| crystal | case | functional | remark | result |
|---|---|---|---|---|
| amorphous HfO2 with 6.7 OH per nm² | tris(acetylacetonato)ruthenium adsorbed, 2.39 nm² cell | transition-state theory on optB88-vdW//r2SCAN+rVV10 | not checked against measurements; one patch of a glass that a learned potential made | Arrhenius desorption activation energy of the intact molecule at 250 °C 1.58 eV; log10 of the first-order rate constant for molecular desorption in s⁻¹ at 150 °C 2.1; log10 of the first-order rate constant for molecular desorption in s⁻¹ at 250 °C 5.7; log10 of the first-order rate constant for molecular desorption in s⁻¹ at 350 °C 8.1; log10 of the first-order rate constant for molecular desorption in s⁻¹ at 450 °C 9.9 |
| bare TiN(100) | MoCl5 adsorbed on a full inhibitor layer of 2,2,6,6-tetramethyl-3,5-heptanedione (enol) (bound by Hthd → C11H19O2* + ½ H2; 1.7 per nm²), less one molecule per cell,, 1.78 nm² cell | transition-state theory on rev-vdW-DF2//r2SCAN+rVV10 | not checked against measurements; its electronic state is in doubt; with estimated vibrations | Arrhenius desorption activation energy of the intact molecule at 400 °C 5.72 eV; log10 of the first-order rate constant for molecular desorption in s⁻¹ at 250 °C -35.9; log10 of the first-order rate constant for molecular desorption in s⁻¹ at 400 °C -23.6; log10 of the first-order rate constant for molecular desorption in s⁻¹ at 550 °C -15.8 |
| amorphous SiO2 with 4.1 OH per nm² | reaction AlH3(NMe3) → AlH3* + NMe3 (AlH3(NMe3) = trihydrido(trimethylamine)aluminium) at a full inhibitor layer of (dimethylamino)trimethylsilane (bound by SiMe3(NMe2) + H* → SiC3H9* + C2H7N; 2.8 per nm²), 1.45 nm² cell | optB88-vdW//r2SCAN+rVV10 | not checked against measurements; from a constrained structure, not a true saddle; one patch of a glass that a learned potential made; the products lie above the transition state; the slab has a lower form | apparent barrier (transition state vs. separated reactants) -0.07 eV; change in transition-state energy on inhibition, inhibited minus uninhibited, most favourable site on each surface 0.44 eV |
| bare W(110) | reaction SiH3(NiPr2) → SiH2(NiPr2)* + H* (SiH3(NiPr2) = (diisopropylamino)silane) at a full inhibitor layer of butanethiol (bound by BuSH → C4H9S* + ½ H2; 6.1 per nm²), less one molecule per cell,, 1.48 nm² cell | rev-vdW-DF2//r2SCAN+rVV10 | not checked against measurements; the reference layer relaxed to a lower form | reaction energy from the separated reactants to the adsorbed products 0.28 eV |